DFT results

r²SCAN gives ZrFeAl [Imma] a formation energy of -0.40 eV atom⁻¹.

r²SCAN+rVV10 predicts that PbPtBr6 [C2/c] has a formation energy of -0.62 eV atom⁻¹.

r²SCAN predicts that orthorhombic NaSn3P3 [Pmc21, orthorhombic] has a formation energy of -0.22 eV atom⁻¹.

HSEsol predicts that monoclinic Sr2F5 [C2/m, monoclinic] has a formation energy of -3.49 eV atom⁻¹.

r²SCAN predicts that orthorhombic TaRhAl [Pnma, orthorhombic] has a formation energy of -0.53 eV atom⁻¹.

r²SCAN predicts that tetragonal ordered ZnSe0.8S0.2 [I-4, tetragonal] has a formation energy of -0.87 eV atom⁻¹.

GGA-PBEsol gives tetragonal HfTaN [P4/nmm, tetragonal] a formation energy of -1.22 eV atom⁻¹.

r²SCAN+rVV10 gives AgHg7Cd16Se16S8 [P1] a formation energy of -0.54 eV atom⁻¹.

r²SCANh predicts that Li3AgNb8O22 [P1] has a formation energy of -2.72 eV atom⁻¹.

r²SCAN gives tetragonal Mg16Co15SnGe16 [I-42m, tetragonal] a formation energy of -0.17 eV atom⁻¹.

r²SCAN+rVV10 gives tetragonal K2Ga3 [I4/mmm, tetragonal] a formation energy of -0.23 eV atom⁻¹.

r²SCAN predicts that Ba5ZnIr4O18 [P1] has a formation energy of -1.72 eV atom⁻¹.

HSEsol predicts that cubic Mg24CdZn7Te32 [P-43m, cubic] has a formation energy of -0.90 eV atom⁻¹.

r²SCAN gives SmMgPt [P-62m] a formation energy of -0.99 eV atom⁻¹.

r²SCAN gives orthorhombic Ba2ZnO3 [Pnma, orthorhombic] a formation energy of -2.43 eV atom⁻¹.

r²SCAN predicts that orthorhombic Y2Ti3O9 [Pnma, orthorhombic] has a formation energy of -3.54 eV atom⁻¹.

r²SCAN gives monoclinic Zr4BN [P2/m, monoclinic] a formation energy of -0.87 eV atom⁻¹.

GGA-PBEsol predicts that rhombohedral Y5Hf3N8 [R-3m, rhombohedral] has a formation energy of -1.91 eV atom⁻¹.

r²SCAN+rVV10 gives YPd [Cmcm] a formation energy of -0.91 eV atom⁻¹. As measured, YPd (phase not stated) has a formation enthalpy of -0.984 eV/atom (298 K, high temperature calorimetry).

r²SCAN+rVV10 gives cubic LiHg12 [Im-3, cubic] a formation energy of -0.07 eV atom⁻¹.

r²SCAN gives orthorhombic Ba3Bi2O [Pbam, orthorhombic] (no spin) a formation energy of -1.66 eV atom⁻¹.

r²SCAN predicts that Th3P4-type Nd3Te4 has a formation energy of -1.68 eV atom⁻¹.

r²SCAN predicts that orthorhombic HgZn2S3 [Fdd2, orthorhombic] has a formation energy of -0.71 eV atom⁻¹.

r²SCAN+rVV10 gives KCuO [I4/mmm] a formation energy of -1.10 eV atom⁻¹.

r²SCAN+rVV10 predicts that Tl4Zn3F10 [I4/mmm] has a formation energy of -2.32 eV atom⁻¹.

vdW-DF-cx gives hexagonal Ba2CuCd [P63/mmc, hexagonal] a formation energy of -0.12 eV atom⁻¹.

r²SCAN gives triclinic La36TaW5O72 [P-1, triclinic] a formation energy of -3.51 eV atom⁻¹.

r²SCAN+rVV10 predicts that rhombohedral Cs4VCl6 [R-3c, rhombohedral] has a formation energy of -2.20 eV atom⁻¹.

r²SCAN predicts that ErPaO4 [P4/mmm] has a formation energy of -4.05 eV atom⁻¹.

r²SCAN+rVV10 predicts that tetragonal Sc2GeO2 [I4/mmm, tetragonal] has a formation energy of -2.60 eV atom⁻¹.

r²SCAN predicts that YPd2Ga2 [P4/nmm] (no spin) has a formation energy of -0.84 eV atom⁻¹.

r²SCAN+U gives monoclinic Ca12Fe3InAl4Zr8Si4O48 [C2, monoclinic] a formation energy of -3.34 eV atom⁻¹.